At the r2SCAN level, the Al vacancy at the antiphase boundary on (110) in IrAl (Pm-3m) (with a shift of 1/2[1-11], after sliding sideways from the ideal structure) shows a relaxation volume far from the fault of -7.2 Å^3.
At the rev-vdW-DF2 with HSE06 band edges level, N(i) in MgO (magnesia) (Fm-3m, cubic) (atoms exchanged with reservoirs of the pure elements) (remark: a lower state may be missing; not checked against measurements) shows an E_form (E_F at midgap) of 6.45 eV and a preferred defect charge q with the electron chemical potential at mid-gap of 0.00 e.
At the r2SCAN level, an O atom (bonded to 1 In and 2 Ga; 3.91 Å from the defect) at an O vacancy holding two H (charge 0; as two H on metals; the missing O was bonded to 2 Ga and 1 Zn; nearest metals Ga at 1.7 Å, Ga at 1.9 Å, Zn at 2.0 Å, Zn at 3.8 Å and In at 3.9 Å) in amorphous-phase InGaZnO4 (remark: not checked against measurements; a learned potential made the glass; with the core hole its sign may differ) shows an O 1s binding energy shift in the initial-state approximation, relative to the O mean in the pristine film of 0.55 eV and a defect-induced initial-state shift in the O 1s binding energy of the same atom of -0.01 eV.
According to r2SCAN+rVV10, the reaction HfCp2Me2 → C12H15Hf* + H* (by C-H scission; HfCp2Me2 = bis(cyclopentadienyl)dimethylhafnium) on bare Cu(111) slab (lateral cell area: 0.88 nm²) has a C–H separation at the saddle point for the bond that breaks of 1.70 angstrom and a lower limit of the transition-state imaginary frequency of 990 cm-1.